- monoclinic ZrO₂ [P2₁/c], Zr-site Hg, spin-polarized, total moment 0 μB at charge state 0 and 1 μB at charge state -1, not the lowest-energy structure but a metastable one at charge state 0: DFT-HSE06 (remark: a lower electronic state was found; one charge is never the lowest (negative U); such values missed their lab check) E_rel (q = 0, from the q = -1 geometry) 0.98 eV, S (q = 0, from the q = -1 geometry) 27, effective vibrational energy ħΩ of the charge 0 state along the 0/-1 configuration coordinate 30 meV, E_rel (q = -1, from the q = 0 geometry) 1.19 eV, S (q = -1, from the q = 0 geometry) 38, effective vibrational energy ħΩ of the charge -1 state along the 0/-1 configuration coordinate 26 meV